{"compound": "W solute at the Σ5 (310)[001] STGB in bcc Mo", "system": "solute concentration per unit boundary area: 1.27 nm⁻²", "method": "r²SCAN", "remark": "this method missed its lab check; the solute's site lies off the boundary plane", "solute segregation energy from its most stable site in bulk Mo to the most favourable segregation site (negative for exothermic segregation) [eV]": 0.02}
{"compound": "a-SiC:H with 42 at.% H (modeled as Si40C44H60)", "system": "one H2 molecule, at one cell's bottleneck, in a ring of 12 Si and 12 C atoms, centred 1.54 Å from the nearest atom of the undisturbed glass, closest contact H to H 1.50 Å, at the transition state", "method": "r2SCAN+rVV10", "remark": "the glass is a bond-switching model", "sum of the net Bader charges of the molecule's atoms [e]": -0.04, "molecular bond length d [Å]": 0.743, "greatest distance moved by any atom of the glass [Å]": 0.38, "deformation energy of the glass [eV]": 0.24}
{"compound": "antipolar orthorhombic (Pbca) HfO2", "system": "clamped to the polar phase's (001) plane at -1% biaxial strain, in its own lowest orientation", "method": "r2SCAN+rVV10", "effective CN of Hf": 6.9, "mean interatomic distance from Hf to its bonded neighbors [Å]": 2.128, "effective CN of O": 3.5, "mean interatomic distance from O to its bonded neighbors [Å]": 2.126}
{"compound": "two-atom system of uncharged Na and Mn in free space", "system": "lowest state found, V(r)/(Z_1Z_2e²/4πε_0r)", "method": "scalar-relativistic r2SCAN", "remark": "not checked against measurements", "interatomic screening function at 2.8 Å separation": -0.000140}
{"compound": "bare rutile-phase SnO2(110) slab", "system": "reaction Sn* + WF6(g) → [1 W in Sn's place, with 2 F adsorbed]* + SnF4(g) at a top Sn atom (originally bonded to 5 O), cell area 1.29 nm²", "method": "r2SCAN+rVV10", "remark": "not checked against measurements; sensitive to the slab's thickness", "reaction energy for the conversion step [eV]": 1.17}
{"compound": "In2O3 (Ia-3) with Cl on 2.08% of the O sites (9.5×10²⁰ cm⁻³)", "system": "periodic array of neutral dopants, at the undoped r2SCAN lattice, no spin-orbit coupling", "method": "r²SCAN", "remark": "not checked against measurements", "Fermi level position above the conduction band edge of the undoped host in the rigid-band approximation (RBA) at the same electron count [eV]": 1.207, "Fermi-level DOS of the undoped crystal in the rigid-band approximation (RBA) at the same electron density n [per eV per cm³]": 1.6e+21}
{"compound": "aqueous reaction of H3PO4 with the Al-silicate model cluster [Al(OH)3-OSi(OH)3]⁻ to break the Al-O bond", "system": "3 extra explicit H2O, [etchant] = 1 M, incoming ligand coordinates to the metal first", "method": "LC-ωPBE-D3(BJ)/SMD//B3LYP-D4", "remark": "this method missed its lab check; includes the metal's uptake of water; the metal may hold too few waters; forms with a further bridge, which can be much lower, were left out", "relative free energy of the product complex (PC) at 25 °C, with the sum of the isolated reactants set to zero [kJ/mol]": -19.2}
{"compound": "the transition state of the gas-phase silylation TaBr5 + SiHCl3 → Ta(SiCl3)Br4 + HBr", "system": "singlet path", "method": "ωB97X-D3(BJ)", "Ta-Br distance (breaking bond) [Å]": 3.10, "Mayer bond index of the breaking Ta···Br bond": 0.38, "H-Si distance (breaking bond) [Å]": 1.96, "Mayer bond index of the breaking H···Si bond": 0.14, "incipient Ta–Si bond distance [Å]": 2.69, "Mayer bond order (MBO) of the Ta–Si bond being formed": 0.74}
{"compound": "one F atom replacing one O atom in amorphous In-Zn oxide (In:Zn atomic ratio 1:1)", "system": "at an O site with original bond lengths of 1.86 and 1.88 Å (Zn–O) and 2.07 Å (In–O)", "method": "HSE06", "remark": "a learned potential made the glass; not checked against measurements; one site in one model", "(+1/-1) transition level below the conduction band [eV]": -0.63}
{"compound": "the gas-phase dissociative electron attachment e⁻ + WH3 → WH2 + H⁻", "method": "B2GP-PLYP-D3(BJ)//ωB97X-D3(BJ)", "remark": "not checked against measurements", "thermochemical threshold Eth(0 K) [eV]": 2.35}
{"compound": "gaseous Ta(NH2)3", "system": "name: triamidotantalum", "method": "CCSD(T)//ωB97X-D3(BJ)", "remark": "not checked against measurements", "vertical IP [eV]": 5.92, "adiabatic ionization potential [eV]": 5.69}
{"compound": "(La, Nb) co-doped monoclinic Hf0.5Zr0.5O2 (P21/c) with 12.5% La and 12.5% Nb on the cation sites", "system": "zero stress, one Hf12Zr12La4Nb4O64 special quasirandom structure (SQS)", "method": "r2SCAN+rVV10", "remark": "not checked against measurements; the monoclinic phase is strongly distorted", "Hill-averaged bulk modulus [GPa]": 163, "Hill shear modulus, GH [GPa]": 65}
{"compound": "Cu on Ga's site in free-standing monolayer GaS", "method": "rev-vdW-DF2", "most stable charge state for EF at midgap [e]": 0.00}
{"compound": "bare TiSi2(001) in the C54 phase", "system": "reaction BuPO3H2 → C4H10O3P* + H* (by C-H scission; BuPO3H2 = butylphosphonic acid), 1.57 nm² slab cell, gas phase at 10 Pa", "method": "transition-state theory on rev-vdW-DF2//r2SCAN+rVV10", "remark": "this method missed its lab check on sticking probabilities; other bonds change too; the slab has a lower form; with estimated vibrations", "log10 of the first-order rate constant for reaction of the adsorbed species, in s⁻¹, at 250 °C": 1.8}
{"compound": "α-alumina", "space_group": "R-3c", "system": "As-for-Al substitution (AsAl), charge +1, spin 1/2, about C3 symmetry, nucleus: Al with 6 O at 1.85 to 1.97 Å, 3.54 Å from the atom with the most spin, mean of 3 alike", "method": "PBEsol on HSE06 geometries", "remark": "this charge is never the stable one", "net unpaired spin inside the atomic Voronoi polyhedron [electrons]": 0.002}
{"compound": "a free-standing (111) film of 5 cation layers cut from polar orthorhombic (Pca21) ZrO2", "system": "polar axis c, with 1 NH3 taken up on each face per 46 Å² cell", "method": "r2SCAN+rVV10", "remark": "not checked against measurements", "CN_eff (cation layer 1 from the polarization's positive face)": 5.8, "CN_eff (cation layer 2 from the polarization's positive face)": 6.6, "CN_eff (cation layer 3 from the polarization's positive face)": 6.5, "CN_eff (cation layer 4 from the polarization's positive face)": 6.5, "CN_eff (cation layer 5 from the polarization's positive face)": 6.0}
{"compound": "formation of Rh(CH2CHCH2)(C2H5)I(CO)2 from Rh(CH2CHCH2)(CO)2 and CH3CH2I by gas-phase oxidative addition", "method": "transition-state theory with Eckart tunneling on ωB97M-V//ωB97X-D3(BJ)", "remark": "this method missed its lab check on rates; may be far slower at low pressure; backside and radical paths weren't searched", "log10 of the high-pressure-limit rate constant (cm³ molecule⁻¹ s⁻¹) at 100 °C": -36.0, "log10 of the high-pressure-limit rate constant (cm³ molecule⁻¹ s⁻¹) at 200 °C": -31.6, "log10 of the high-pressure-limit rate constant (cm³ molecule⁻¹ s⁻¹) at 300 °C": -28.7, "log10 of the high-pressure-limit rate constant (cm³ molecule⁻¹ s⁻¹) at 400 °C": -26.7}
{"compound": "vanadium–rhodium interface formed by joining the bcc V(110) and fcc Rh(111) surfaces", "system": "lowest layer listed first, strain within 2.5%, close-packed rows parallel", "method": "r2SCAN + Landauer transport", "remark": "this method missed its lab check; an idealized interface; may not be converged; its magnetic state is unsure", "ASR (area-specific resistance) [fΩ m²]": 1.37, "1 − T̄ for electrons incident from the lower V (T̄ = mean transmission probability) [%]": 64.5, "mean reflection coefficient for electrons arriving from the top Rh layer [%]": 76.7, "areal Landauer conductance [×10¹⁵ S/m²]": 0.5151}
{"compound": "clean (0001) facet of Ru", "system": "reaction RuO4 → RuO3* + O* at a full inhibitor layer of HCOOH (bound by HCOOH → CHO2* + ½ H2; 7.6 per nm²), less one molecule per cell,, supercell area of 1.57 nm²", "method": "rev-vdW-DF2//r2SCAN+rVV10", "remark": "not checked against measurements; the inhibitors move aside, over an unknown barrier", "adsorbed-product state energy with respect to the isolated reactants [eV]": -1.65}
{"compound": "wurtzite-type Al0.67Sc0.33N with yttrium substituted on 8.33% of the cation sites", "system": "(0001) layer under equibiaxial strain of +2%, one Al28Sc16Y4N48 special quasi-random cell, domain-wall-free polarity inversion through the h-BN-like layered structure", "method": "r2SCAN+rVV10", "remark": "this method missed its lab check; real films switch at far lower fields", "intrinsic coercive field for forward switching, from the steepest slope of the energy path [MV/cm]": 13.9, "Ec,int from the path's maximum slope, backward direction [MV/cm]": 14.1}
{"compound": "(100) face of TiN with no adsorbed species", "system": "recoil ejection of N from the surface, kick 50° from the outward normal at a random open azimuth to the N atom, which has 5 N-Ti bonds to the surface and is outermost, 0.71 nm² cell at 0 K", "method": "r2SCAN+rVV10 on r2SCAN geometries", "remark": "not checked against measurements", "energy cost of removing a neutral nitrogen atom with all atomic positions fixed [eV]": 8.49}
{"compound": "trigonal yttrium oxyfluoride", "system": "Ru interstitial defect (Ru_{i})", "method": "DD-RSH-CAM", "remark": "a lower state may be missing; the carriers may be the host's own; a charge may not be stable; this method missed its lab check", "q_max (stable charge states) [e]": 5}
{"compound": "Co(CO)3(NO) adsorbed on Cl-terminated Si(100)-(2×1) with one Cl per dimer atom", "system": "molecular adsorption, coverage 0.85 nm⁻²", "method": "r2SCAN+rVV10", "deformation energy of the substrate [eV]": 0.00, "adsorbate distortion energy [eV]": 0.00, "interaction energy between the distorted adsorbate and distorted surface [eV]": -0.32, "ΔEc,nl on adsorption (nonlocal dispersion term) [eV]": -0.22}
{"compound": "gaseous TiCl4(NH3)", "system": "name: amminetetrachlorotitanium", "method": "ωB97M-V//ωB97X-D3(BJ)", "contribution of titanium 3d atomic orbitals to the molecular orbital holding the excess electron in the relaxed anion [%]": 75, "contribution of chlorine 3p atomic orbitals to the molecular orbital holding the excess electron in the relaxed anion [%]": 16, "fraction of the relaxed anion's excess-electron orbital outside the occupied free-atom shells [%]": 8, "root-mean-square (RMS) radius of the orbital occupied by the extra electron in the geometry-optimized anion [Å]": 1.3}
{"compound": "gas-phase dissociation TaEtCl2 → TaCl2 + C2H5", "method": "ωB97M-V//ωB97X-D3(BJ)", "remark": "not checked against measurements; a ground state's spin is unsure", "0 K bond dissociation energy [eV]": 2.92}
{"compound": "Al_5 on unpassivated Ge(100) p(2×2) (buckled-dimer reconstruction)", "system": "lowest-energy isomer identified, without surface reaction", "method": "PBEsol", "remark": "the same calculation in r2SCAN+rVV10 missed its lab check; a much lower form may have been missed; rests on an intact structure that is metastable against reacting with the surface; the flat form isn't level", "binding energy per atom relative to isolated adatoms (positive = bound) [eV]": 0.57, "excess energy per atom relative to the bulk metal [eV]": 0.24, "Eb = (E_slab + n E_atom − E_cluster/slab)/n [eV]": 3.57, "ΔE of fission into supported clusters of size 3 and 2 [eV]": 0.02}
{"compound": "single-layer BN stacked on polar single-layer Ga2Se3 with the α-In2Se3 structure", "system": "√7×√7 on √3×√3 cells, rotated by 11°, the polar layer strained to fit, the polar layer's dipole away from BN, which lies on its sixfold side", "method": "optB86b-vdW", "remark": "not checked against measurements", "interlayer BE [meV Å⁻²]": 18.44, "distance from the top atomic plane of the lower layer to the bottom atomic plane of the upper layer [Å]": 3.430, "electrostatic potential difference (top vacuum minus bottom vacuum) [V]": -0.880}
{"compound": "amorphous form of InGaZnO4", "system": "H atom (neighbours In at 1.81 Å (which has 4 O), In at 1.98 Å (3 O); nearest O at 2.94 and 3.11 Å) at an O vacancy holding one H (charge 0; as H on metal; the missing O was bonded to 2 In and 1 Zn; nearest metals In at 1.9 Å, In at 2.2 Å, Zn at 2.4 Å, Ga at 3.4 Å and Ga at 3.6 Å)", "method": "HSE06 on r2SCAN geometries", "remark": "not checked against measurements; a learned potential made the glass; it may ionize in a larger cell; this form is never the stable one in HSE06", "one-third of the trace of the ¹H hyperfine tensor [MHz]": 30.1, "principal ¹H hyperfine coupling constant of least magnitude [MHz]": 21.0, "intermediate-magnitude principal value of the ¹H hyperfine tensor [MHz]": 21.8, "principal hyperfine parameter Aii of ¹H (largest in magnitude) [MHz]": 47.4}
{"compound": "a-Ga-Zn-O (cation ratio Ga:Zn = 5:1)", "system": "O atom (bonded to 4 Ga; 2.90 Å from the defect) at an O vacancy (charge 0; the missing O was bonded to 3 Ga; nearest metals Ga at 1.6 Å, Ga at 1.6 Å, Ga at 2.3 Å, Ga at 3.3 Å and Ga at 3.7 Å)", "method": "HSE06 on r2SCAN geometries", "remark": "such values missed their lab check; a learned potential made the glass", "¹⁷O quadrupole coupling constant (C_Q) [MHz]": 2.25}
{"compound": "gas-phase AlF3···AlH(CH3)2 adduct formed prior to ligand exchange to AlHF2 and Al(CH3)2F", "system": "multiplicity = 1", "method": "PBE0-D3(BJ)//ωB97X-D3(BJ)", "remark": "not checked against measurements", "H − H(separated reactants) at 298 K [kJ/mol]": -160.2}
{"compound": "gaseous tetramethylsilane (SiMe4)", "system": "Si atom (bonded to 4 C), isolated molecule", "method": "r2SCAN on r2SCAN+rVV10 geometries", "ground-state partial charge on Si from Bader analysis [e]": 2.80, "q_Bader(Si) with the core hole (hole charge included) [e]": 1.83}
{"compound": "one Ru atom on free-standing monolayer 1H-MoS2 with a 21.8° tilt boundary of pentagons and heptagons, with S-S bonds", "system": "at the transition state for passing through", "method": "r2SCAN+rVV10", "perpendicular distance from the mid-plane of the sheet [Å]": 0.74, "Bader charge on the Ru atom [e]": 0.45, "Hirshfeld magnetic moment of Ru [μB]": 0.92, "net magnetic moment (spin) [μB]": 4, "shortest Ru-S distance [Å]": 2.29, "shortest Ru-Mo distance [Å]": 2.63}